{"compound": "tetragonal Sc₂NiIn (110) surface", "space_group": "P4/mmm, no. 123", "system": "thickness t = 9.0 Å", "method": "DFT-r2SCAN", "electronic DOS in a window of about ±0.2 eV centered on the Fermi energy [states/eV per atom]": 0.573}
{"compound": "rhombohedral Rb₄PtAs₂", "space_group": "R-3m, no. 166", "method": "DFT-HSE06", "electronic DOS in a window of about ±0.2 eV centered on the Fermi energy [states/eV per atom]": 0.766}
{"compound": "rhombohedral Ti₂In₂N (11-20) surface", "space_group": "R-3m, no. 166", "system": "thickness t = 6.2 Å", "method": "DFT-r2SCAN", "electronic DOS in a window of about ±0.2 eV centered on the Fermi energy [states/eV per atom]": 0.563}
{"compound": "tetragonal Ti₃CrRu₄ (110) surface", "space_group": "P4/mmm, no. 123", "system": "thickness t = 8.6 Å", "method": "DFT-r2SCAN", "electronic DOS in a window of about ±0.2 eV centered on the Fermi energy [states/eV per atom]": 0.789, "near-E_F spin polarization [%]": 16.56, "max. atomic spin moment m_s [Bohr magnetons]": 3.206}
{"compound": "tetragonal PtAuSn₄ (101) surface", "space_group": "P4/mmm, no. 123", "system": "thickness t = 7.6 Å", "method": "DFT-PBEsol", "remark": "doubtful", "electronic DOS in a window of about ±0.2 eV centered on the Fermi energy [states/eV per atom]": 0.398}
{"compound": "monoclinic SrCaAg (110) surface", "space_group": "C2/m, no. 12", "system": "thickness t = 12.1 Å", "method": "DFT-r2SCAN", "electronic DOS in a window of about ±0.2 eV centered on the Fermi energy [states/eV per atom]": 0.762}
{"compound": "tetragonal Zr₈Si (001) surface", "space_group": "I4/mmm, no. 139", "system": "thickness t = 8.4 Å", "method": "DFT-PBEsol", "electronic DOS in a window of about ±0.2 eV centered on the Fermi energy [states/eV per atom]": 1.391}
{"compound": "rhombohedral Sc₂In₂S (11-20) surface", "space_group": "R-3m, no. 166", "system": "thickness t = 3.5 Å", "method": "DFT-PBEsol", "electronic DOS in a window of about ±0.2 eV centered on the Fermi energy [states/eV per atom]": 1.043}